Calculated properties

gaseous As(SiH3)3, name: tris(silyl)arsine by binary-encounter-Bethe (BEB) theory on Hartree-Fock orbitals with an ωB97M-V threshold (remark: not checked against measurements) -> peak value of the total electron ionisation cross-section Q$_{ion}$ 17.0 Å², electron kinetic energy at the ionisation cross-section peak (E$_{peak}$) 58 eV